1. silanol-terminated alpha-cristobalite SiO2 (101) surface, 4.9 OH nm⁻², all single silanols, etch step (*CH2)(*O)2SiF + HF(g) + NH3(g) → (*O)2SiF2 + *CH3 + NH3(g) (HF breaking the Si-C back bond, with NH3 as the proton's relay; CH2 in place of one of the site's O neighbours), cell area 1.63 nm²: HSE06-D3(BJ)//r2SCAN+rVV10 (remark: r2SCAN+rVV10 missed its lab check on barriers) Ea from the adsorbed state 2.33 eV, energy of the transition state relative to the isolated reactants 0.84 eV, energy barrier of the back reaction from the adsorbed products 1.83 eV